DFT results

NH4Fe(SO4)2·2H2O (P1) by r2SCAN+U+rVV10 => electron density of states mass 13 m_e, effective density of conduction states at 300 K 1.2e+21 per cm³, distance to the next conduction band of its spin 0.06 eV, distance to the conduction bottom of the other spin 3.63 eV, hole mass 9.3 m_e, hole density of states mass 6.4 m_e
Na₂InGaBr₄ (P2/m, no. 10) by r2SCAN+rVV10 => electron density of states mass 0.65 m_e, effective density of conduction states at 300 K 1.3e+19 per cm³, distance to the next conduction band 0.08 eV, hole mass 1.1 m_e, hole density of states mass 2.2 m_e, effective density of valence states at 300 K 8e+19 per cm³
Cs₂LiYBi₂ (Ibam, no. 72) by r2SCAN+rVV10 => electron density of states mass 2.7 m_e, effective density of conduction states at 300 K 1.1e+20 per cm³, distance to the next conduction band 0.04 eV, hole mass 0.84 m_e, hole density of states mass 1.5 m_e, effective density of valence states at 300 K 4.6e+19 per cm³
Sr₂NiPdO₅ (Cmc2₁, no. 36) by r2SCAN+U => electron density of states mass 3.3 m_e, effective density of conduction states at 300 K 1.5e+20 per cm³, distance to the next conduction band of its spin 0.26 eV, hole mass 3.1 m_e, hole density of states mass 3.4 m_e, effective density of valence states at 300 K 1.6e+20 per cm³
K₂CuBr₃ (Pnma, no. 62) by r2SCAN+rVV10 => electron density of states mass 0.36 m_e, effective density of conduction states at 300 K 5.4e+18 per cm³, distance to the next conduction band 0.71 eV, hole mass 5.1 m_e, hole density of states mass 13 m_e, effective density of valence states at 300 K 1.1e+21 per cm³
Lu(OH)₃ (R3̄, no. 148) by r2SCAN => electron density of states mass 0.47 m_e, effective density of conduction states at 300 K 8.1e+18 per cm³, distance to the next conduction band 1.89 eV, hole mass 3.0 m_e, hole density of states mass 14 m_e, effective density of valence states at 300 K 1.3e+21 per cm³
C₂₀H₁₃ClO₂S (P1̄, no. 2) by r2SCAN+rVV10 => electron density of states mass 7.4 m_e, effective density of conduction states at 300 K 5e+20 per cm³, distance to the next conduction band 0.00 eV, hole mass 6.1 m_e, hole density of states mass 7.0 m_e, effective density of valence states at 300 K 4.6e+20 per cm³
(H₃O)K(HSO₄)₂ (P2₁/c, no. 14) by r2SCAN => electron density of states mass 0.57 m_e, effective density of conduction states at 300 K 1.1e+19 per cm³, distance to the next conduction band 0.66 eV, hole mass 49 m_e, hole density of states mass 21 m_e, effective density of valence states at 300 K 2.5e+21 per cm³
Tl₃V₂Cl₇ (Cmmm, no. 65) by r2SCAN+U+rVV10 => electron density of states mass 1.1 m_e, effective density of conduction states at 300 K 3.1e+19 per cm³, distance to the next conduction band of its spin 0.08 eV, hole mass 7.5 m_e, hole density of states mass 9.3 m_e, effective density of valence states at 300 K 7.1e+20 per cm³
Tl₃HoEr₂Te₆ (C2/m, no. 12) by r2SCAN+rVV10 => electron density of states mass 2.9 m_e, effective density of conduction states at 300 K 1.2e+20 per cm³, distance to the next conduction band 0.08 eV, hole mass 0.22 m_e, hole density of states mass 0.22 m_e, effective density of valence states at 300 K 2.6e+18 per cm³
C₆H₆N₄O₂ (P1̄, no. 2) by r2SCAN+rVV10 => electron density of states mass 4.0 m_e, effective density of conduction states at 300 K 2e+20 per cm³, distance to the next conduction band 0.07 eV, hole mass 7.3 m_e, hole density of states mass 9.6 m_e, effective density of valence states at 300 K 7.4e+20 per cm³
LiEu₄(CN₂)₃I₃ (P6₃/mmc, no. 194) by r2SCAN => electron density of states mass 1.2 m_e, effective density of conduction states at 300 K 3.2e+19 per cm³, distance to the next conduction band of its spin 0.36 eV, distance to the conduction bottom of the other spin 0.61 eV, hole mass 43 m_e, hole density of states mass 15 m_e